Formula	Space group	Method	Shear elastic modulus [GPa]	Modulus of elasticity in tension [GPa]
tetragonal Cd4SeS3	I-42m	r²SCAN	17	45
Fr3SbTe3	Pnma	r2SCAN+D4	4	10
monoclinic Mo3MnSi8	C2/m	r²SCAN	175	409
monoclinic WMo3C2	Pc	r²SCAN	162	415